Calculations on TiNbIr2SiGe [P-6m2] (2 + 2 superlattice) with r²SCAN+SOC (remark: doubtful: the cell's symmetry or starting geometry may have kept it from a lower structure) yield a DOS near EF (about ±0.4 eV) of 0.479 states/eV per atom.
Calculations on TaV5 [P-3m1] with AM05 yield a DOS near EF (about ±0.4 eV) of 1.580 states/eV per atom.